Computed values

According to PBEsol, SrTiF6 (R-3m) (-0.75% biaxial strain in the (0001) plane) has a softest optical mode frequency at q = 0 (negative if unstable) of -39.76 cm⁻¹, a mean high-frequency relative permittivity of 2.691, a static refractive index n(0) averaged over directions of 1.641 and a signed birefringence (nε − nω) of 0.042.
At the rigid-ion Morse (force field) level, the strontium zinc oxide SrZn₂O₃ (Immm) shows a softest optical mode frequency at q = 0 (negative if unstable) of 99.01 cm⁻¹.
According to MACE-MPA-0 (machine-learned potential), Cs2Ag2SeTe (P-6m2) has a softest optical mode frequency at q = 0 (negative if unstable) of 30.67 cm⁻¹.
According to HSE06, CdZn₃S₃Te (P3m1) ([11̄00] axis strained by +1.5%, remaining dimensions unchanged) has a softest optical mode frequency at q = 0 (negative if unstable) of 41.01 cm⁻¹.
According to HSE06, GeSiCSn (Cc) (pressurized to 5 GPa) has a softest optical mode frequency at q = 0 (negative if unstable) of 100.3 cm⁻¹.
According to PET-MAD-S 1.6 (machine-learned potential), Cd₅S₂Se₂Te (R3m) has a softest optical mode frequency at q = 0 (negative if unstable) of 24.86 cm⁻¹.
At the PBEsol level, the barium manganese germanide BaMnGe (P4/nmm) (remark: doubtful: it relaxed to a cell whose proportions differ from the given one's by over 8%) shows a softest optical mode frequency at q = 0 (negative if unstable) of 60.23 cm⁻¹.
At the r2SCAN level, the potassium palladium oxide K₂PdO₂ (Cmc2₁) shows a softest optical mode frequency at q = 0 (negative if unstable) of 24.32 cm⁻¹, a mean high-frequency relative permittivity of 3.989 and a static refractive index n(0) averaged over directions of 1.997.
According to rVV10, Ti₃S₂Se₃Te (P3m1) (shear strain of +3.6% between the [112̄0] and [11̄00] directions) has a softest optical mode frequency at q = 0 (negative if unstable) of 22.43 cm⁻¹.
At the PET-MAD-S 1.6 (machine-learned potential) level, Cd₂HgSeTe₂ (Cm) shows a softest optical mode frequency at q = 0 (negative if unstable) of 22.70 cm⁻¹, a directionally averaged lattice thermal conductivity κL at 300 K of 1.261 W/mK and a directionally averaged lattice thermal conductivity at 300 K without isotope scattering of 1.264 W/mK.
According to PBEsol, the hafnium cobalt nitride Hf₂CoN (Cmcm) has a softest optical mode frequency at q = 0 (negative if unstable) of 52.41 cm⁻¹.
According to PBEsol, Cr₂Tl intermetallic (I4/mmm) has a softest optical mode frequency at q = 0 (negative if unstable) of 125.3 cm⁻¹.
At the CHGNet 0.3.0 (machine-learned potential) level, In3AlAs4 (Pm) shows a softest optical mode frequency at q = 0 (negative if unstable) of 24.69 cm⁻¹.
At the HSE06+D3(BJ) level, H4SnP2F2 (C2/m) (-3% biaxial strain in the (001) plane, other dimensions held) shows a softest optical mode frequency at q = 0 (negative if unstable) of 62.75 cm⁻¹.
At the r2SCAN level, Hf₃ScAg₄ intermetallic (I4mm) shows a softest optical mode frequency at q = 0 (negative if unstable) of 69.34 cm⁻¹.
According to r2SCAN+D3(BJ)-ATM, the strontium cadmium oxide SrCdO₂ (Pnma) (fixed SrZnO₂ cell) has a softest optical mode frequency at q = 0 (negative if unstable) of 66.52 cm⁻¹, a mean high-frequency relative permittivity of 4.441 and a static refractive index n(0) averaged over directions of 2.107.
At the PBEsol level, TiMoRuPt (Ama2) shows a softest optical mode frequency at q = 0 (negative if unstable) of 34.96 cm⁻¹.
According to r2SCAN, W3S8O (Cmmm) (at 2 GPa) has a softest optical mode frequency at q = 0 (negative if unstable) of -482.8 cm⁻¹.
At the PBEsol level, ordered In₀.₈Ga₀.₂As (Imm2) (uniaxial [100] strain of -1%) shows a softest optical mode frequency at q = 0 (negative if unstable) of 43.92 cm⁻¹.
At the r2SCAN level, the lead telluride PbTe (P6₃/mmc) shows a softest optical mode frequency at q = 0 (negative if unstable) of -29.41 cm⁻¹.
According to PET-OMAD-S (machine-learned potential), CaCu2In (Fm-3m) has a softest optical mode frequency at q = 0 (negative if unstable) of 77.94 cm⁻¹.
According to PBEsol, ZrIr₂Zn intermetallic (P4/mmm) (+0.75% isotropic strain within the (110) plane) has a softest optical mode frequency at q = 0 (negative if unstable) of 117.5 cm⁻¹.
According to PET-OMAD-S (machine-learned potential), BaMg₄Ga₂Al intermetallic (P4/mmm) has a softest optical mode frequency at q = 0 (negative if unstable) of 72.82 cm⁻¹.
At the r2SCAN+rVV10 level, Pt2SSe3 (P-3m1) shows a softest optical mode frequency at q = 0 (negative if unstable) of 93.77 cm⁻¹.
At the LDA level, ordered GaTe₀.₇₅Se₀.₂₅ (P3m1) shows a softest optical mode frequency at q = 0 (negative if unstable) of 18.80 cm⁻¹.
At the HISS level, NbVW intermetallic (P3̄m1) (shear strain of +3.6% between the [0001] and [11̄00] directions) (remark: doubtful: it relaxed to a cell whose proportions differ from the given one's by over 8%) shows a softest optical mode frequency at q = 0 (negative if unstable) of 123.8 cm⁻¹.
At the HSE06 level, RuCuAl₆ intermetallic (Fm3̄m) shows a softest optical mode frequency at q = 0 (negative if unstable) of 104.8 cm⁻¹.
According to r2SCAN, Zn3SiGe2P6 (C2) has a softest optical mode frequency at q = 0 (negative if unstable) of 103.8 cm⁻¹.
According to PBEsol, the barium titanium tin oxide Ba₂TiSnO₆ (Fm3̄m) has a softest optical mode frequency at q = 0 (negative if unstable) of 120.6 cm⁻¹, a directionally averaged lattice thermal conductivity κL at 300 K of 7.011 W/mK and a directionally averaged lattice thermal conductivity at 300 K without isotope scattering of 7.069 W/mK.
According to r2SCAN+D3(BJ), TiPtS3Se (P3m1) (-0.8% biaxial strain in the (0001) plane) has a softest optical mode frequency at q = 0 (negative if unstable) of 33.85 cm⁻¹.
At the PBEsol level, Ta3Cr (Immm) shows a softest optical mode frequency at q = 0 (negative if unstable) of 133.7 cm⁻¹.
At the Stillinger-Weber (force field) level, Cd₃HgS₂Te₂ (P3m1) (pressurized to 6 GPa) shows a softest optical mode frequency at q = 0 (negative if unstable) of 37.10 cm⁻¹.